First-principles data

Pt₃Mo₇W₂ (Pm), neutral point defect v(Mo) (site 3 of 4), 24-atom cell, μ_i = μ_i(pure element) / PBEsol / defect formation enthalpy ΔH_f: 2.66 eV
GaAl7N8 (Amm2), neutral Ga vacancy, 64-atom cell, from the pure elements / PET-OMat-S (machine-learned potential) / defect formation enthalpy ΔH_f: 5.08 eV
Ni₄PtFe₃ (R3̄m), neutral point defect Ni(Fe), 32-atom cell, μ_i = μ_i(pure element) / HSE06 (remark: doubtful: it includes the strain energy of another functional's geometry) / defect formation enthalpy ΔH_f: -0.55 eV
TiPtCuAl (F-43m), neutral Ti-on-Pt antisite, 32-atom cell, from the pure elements / r2SCAN / defect formation enthalpy ΔH_f: 3.22 eV
In5GaP4As2 (P3m1), neutral As-on-P antisite (site 2 of 4), 36-atom cell, from the pure elements / PBEsol / defect formation enthalpy ΔH_f: 0.07 eV
Ba2Mg4Sn3Bi (P-4m2), neutral Mg vacancy (site 2 of 3), 30-atom cell, from the pure elements / PBEsol / defect formation enthalpy ΔH_f: 1.74 eV
Y₈Si₃Te₃Se (R3̄m), neutral point defect Seᵢ, 30-atom cell, μ_i = μ_i(pure element) / PBEsol / defect formation enthalpy ΔH_f: -4.67 eV
Nb₅TiC₃ (R3), neutral point defect v(Ti), 36-atom cell, μ_i = μ_i(pure element) / SevenNet-0 (machine-learned potential) / defect formation enthalpy ΔH_f: 4.07 eV
Ge₇Si₅C₂ (R3m), neutral point defect v(Ge) (site 7 of 7), 42-atom cell, μ_i = μ_i(pure element) / PBEsol / defect formation enthalpy ΔH_f: 2.00 eV
Sn₄Ni₂Pt (R3̄m), neutral point defect Snᵢ, 28-atom cell, μ_i = μ_i(pure element) / r2SCAN / defect formation enthalpy ΔH_f: 2.56 eV
Al₃GaSb₄ (P3m1), neutral point defect Al(Sb) (site 4 of 4), 32-atom cell, μ_i = μ_i(pure element) / PBEsol (remark: doubtful) / defect formation enthalpy ΔH_f: 2.16 eV
Sc₅CN₄ (I4/m), neutral point defect v(Sc) (next to 2 C and 4 N), 30-atom cell, μ_i = μ_i(pure element) / rev-vdW-DF2 (remark: doubtful: it includes the strain energy of another functional's geometry) / defect formation enthalpy ΔH_f: 8.76 eV